monoclinic HfO2 (space group P21/c), Ti on Hf's site next to interstitial N, net spin 1 μB at charge -2 and 0 μB at charge -3, in a metastable form at charge -2 by r2SCAN (remark: one charge is never the lowest (negative U); the same atoms are lower as another defect) => mass-weighted lattice relaxation ΔQ between the -2 and -3 charge states 5.94 amu^½ Å, ΔR_max between charge states -2 and -3 0.40 Å
α-Al2O3 (space group #167), F-for-O substitution adjacent to interstitial H, spin-polarized, total moment 0 μB at charge state +2 and 1 μB at charge state +1, not the lowest-energy structure but a metastable one at charge state +2 by DD-r²SCAN (remark: one charge is never the lowest (negative U); the pair isn't bound at some charges) => mass-weighted lattice relaxation ΔQ between the +2 and +1 charge states 2.32 amu^½ Å, ΔR_max between charge states +2 and +1 0.99 Å
monoclinic ZrO2 (space group #14), interstitial N, net spin moment: 1 μB for charge +2, 0 μB for charge +1 by r2SCAN => mass-weighted lattice relaxation ΔQ between the +2 and +1 charge states 2.92 amu^½ Å, ΔR_max between charge states +2 and +1 0.43 Å
4H-SiC, Mg-for-Si substitution adjacent to a C self-interstitial, Si site with quasi-cubic stacking, spin magnetic moments of 0 μB in the +2 charge state and 1 μB in the +1 charge state, with the +1 state in a metastable atomic configuration by HSE06 (remark: the same atoms are lower as another defect) => mass-weighted lattice relaxation ΔQ between the +2 and +1 charge states 1.31 amu^½ Å, ΔR_max between charge states +2 and +1 0.16 Å
wurtzite GaN (space group P63mc), Mg on Ga's site next to a vacancy of N, net spin 1 μB at charge +1 and 0 μB at charge 0 by r2SCAN (remark: one charge is never the lowest (negative U)) => mass-weighted lattice relaxation ΔQ between the +1 and 0 charge states 3.44 amu^½ Å, ΔR_max between charge states +1 and 0 0.25 Å
ZrHfO4 (space group #7), Ta-for-Hf substitution adjacent to interstitial H, net spin moment: 0 μB for charge +2, 1 μB for charge +1 by r2SCAN (remark: one charge is never the lowest (negative U); the pair isn't bound at some charges) => mass-weighted lattice relaxation ΔQ between the +2 and +1 charge states 1.51 amu^½ Å, ΔR_max between charge states +2 and +1 0.11 Å
O vacancy near the interface of HfO2/SiO2 on Si(001) (model 2), 3.7 Å inside the amorphous HfO2 layer from interface 3 (second SiO2/HfO2 boundary), 3 Hf neighbours bonded by HSE06 (remark: one site in one model; a metastable level; this method missed its lab check; includes rebonding) => 1D configuration coordinate offset ΔQ, charge states +1/0 6.8 amu^½ Å
monoclinic ZnGaInO4 (space group #10), Mg-for-Zn substitution adjacent to a vacancy on the Zn sublattice, ordered-cation model, N↑ − N↓ equivalent to 1 μB at q = -1 and 0 μB at q = -2 by HSE06 (remark: one charge is never the lowest (negative U)) => mass-weighted lattice relaxation ΔQ between the -1 and -2 charge states 3.81 amu^½ Å, ΔR_max between charge states -1 and -2 0.27 Å
O interstitial near the amorphous HfO2/amorphous InGa3Zn2O8 interface, 5.9 Å into the amorphous InGa3Zn2O8 from interface 1, bonded to 1 Ga + 1 O + 1 Zn at charge 0, bonded to 3 Ga at charge -2 by HSE06 (remark: one site in one model; includes a wider rearrangement of the stack; not converged with the cell's size; its depth differs with its charge; this method missed its lab check; includes rebonding) => 1D configuration coordinate offset ΔQ, charge states 0/-2 28.9 amu^½ Å
rutile SnO2, Cr-for-Sn substitution, net spin moment: 1 μB for charge +1, 2 μB for charge 0 by HISS (remark: the spin is unsure) => mass-weighted lattice relaxation ΔQ between the +1 and 0 charge states 2.46 amu^½ Å, ΔR_max between charge states +1 and 0 0.13 Å
an O vacancy near the interface of amorphous HfO2 on monolayer WSe2, 2.0 Å into the amorphous HfO2 from interface 1, at a site bonded to 3 Hf by HSE06+D3(BJ) (remark: one site in one model; one charge is only metastable; the defect moves or rebonds away from this site; includes a wider rearrangement of the stack; a lower structure may be missing; this method missed its lab check; includes rebonding) => 1D configuration coordinate offset ΔQ, charge states +2/0 22.5 amu^½ Å
β-Si3N4 (space group P63/m), Al on Si's site next to a vacancy of N, on the N site with 3 Si neighbours at a mean 1.73 Å, net spin 1 μB at charge +1 and 0 μB at charge 0 by HSE06 (remark: one charge is never the lowest (negative U)) => mass-weighted lattice relaxation ΔQ between the +1 and 0 charge states 2.91 amu^½ Å, ΔR_max between charge states +1 and 0 0.29 Å
interstitial Si near the interface of Si4O5N2 on Si(001), 0.3 Å into the amorphous Si4O5N2 from interface 1, bonded to 1 N + 3 Si at charge +2, bonded to 1 O + 2 Si at charge -2 by HSE06 (remark: one site in one model; a metastable level; includes a wider rearrangement of the stack; the defect moves or rebonds away from this site; not converged with the cell's size; this method missed its lab check; includes rebonding) => 1D configuration coordinate offset ΔQ, charge states +2/+1 6.8 amu^½ Å
Ga on Si's site near the interface of SiO2 on the polar faces of Al0.25Ga0.75N, 2.0 Å into the amorphous SiO2 from interface 2, the N face, (000-1), of Al0.25Ga0.75N against SiO2, at a site bonded to 1 N + 3 O by HSE06 (remark: one site in one model; one charge is only metastable; not converged with the cell's size; a broken-symmetry spin state; this method missed its lab check; includes rebonding) => 1D configuration coordinate offset ΔQ, charge states +1/0 19.9 amu^½ Å
monoclinic Ga2O3, S-for-O substitution adjacent to a vacancy on the Ga sublattice, Ga site with 4 O neighbours at a mean 1.84 Å and O site with 3 Ga neighbours at a mean 1.87 Å, magnetic moment 0 μ_B at q = +3 and 1 μ_B at q = +2 by r2SCAN (remark: it has rearranged away from the named sites; the same atoms are lower as another defect; one charge is never the lowest (negative U)) => mass-weighted lattice relaxation ΔQ between the +3 and +2 charge states 6.13 amu^½ Å, ΔR_max between charge states +3 and +2 0.64 Å
wurtzite AlN, Au-for-Al substitution, net spin moment: 2 μB for charge 0, 1 μB for charge -1 by r2SCAN => mass-weighted lattice relaxation ΔQ between the 0 and -1 charge states 1.78 amu^½ Å, ΔR_max between charge states 0 and -1 0.11 Å
zincblende GaP (space group #216), Hf-for-Ga substitution, net spin moment: 1 μB for charge 0, 2 μB for charge -1 by DD-r²SCAN => mass-weighted lattice relaxation ΔQ between the 0 and -1 charge states 1.05 amu^½ Å, ΔR_max between charge states 0 and -1 0.04 Å
interstitial H near the interface of amorphous SiO2 on β-Ga2O3(010), 2.1 Å into the β-Ga2O3 from interface 2, bonded to 1 O at charge +1, bonded to 1 O at charge -1 by HSE06 (remark: one site in one model; one charge is only metastable; the H stays a proton, with its electrons on the stack's own atoms; this method missed its lab check; includes rebonding) => 1D configuration coordinate offset ΔQ, charge states +1/-1 10.6 amu^½ Å
low quartz (SiO2), C-for-Si substitution adjacent to a F-for-O substitution, spin-polarized, total moment 1 μB at charge state 0 and 0 μB at charge state -1, not the lowest-energy structure but a metastable one at charge state -1 by r2SCAN (remark: it has rearranged away from the named sites) => mass-weighted lattice relaxation ΔQ between the 0 and -1 charge states 2.48 amu^½ Å, ΔR_max between charge states 0 and -1 0.27 Å
zincblende BAs, As-on-B antisite defect, net spin moment: 0 μB for charge +2, 1 μB for charge +1 by r2SCAN => mass-weighted lattice relaxation ΔQ between the +2 and +1 charge states 0.75 amu^½ Å, ΔR_max between charge states +2 and +1 0.04 Å
tetragonal SrTiO3 (space group I4/mcm), Cr on Ti's site, net spin 0 μB at charge +2 and 1 μB at charge +1 by HSE06 (remark: the same atoms are lower as another defect; depends on the cell's size; may include a distortion of the host itself) => mass-weighted lattice relaxation ΔQ between the +2 and +1 charge states 2.19 amu^½ Å, ΔR_max between charge states +2 and +1 0.09 Å
bixbyite In2O3, N-for-O substitution adjacent to a vacancy on the In sublattice, In sublattice position coordinated by 6 O atoms, mean separation 2.19 Å, total spin magnetization 0 μB (charge state +2), 1 μB (charge state +1) by r2SCAN (remark: it has rearranged away from the named sites; one charge is never the lowest (negative U)) => mass-weighted lattice relaxation ΔQ between the +2 and +1 charge states 2.98 amu^½ Å, ΔR_max between charge states +2 and +1 0.23 Å
rutile (TiO2), Mo-for-Ti substitution, net spin moment: 0 μB for charge +2, 1 μB for charge +1 by DD-r²SCAN (remark: depends on the cell's size) => mass-weighted lattice relaxation ΔQ between the +2 and +1 charge states 2.75 amu^½ Å, ΔR_max between charge states +2 and +1 0.14 Å
rutile GeO2, Sc-for-Ge substitution, net spin moment: 1 μB for charge 0, 0 μB for charge -1 by HISS => mass-weighted lattice relaxation ΔQ between the 0 and -1 charge states 2.37 amu^½ Å, ΔR_max between charge states 0 and -1 0.17 Å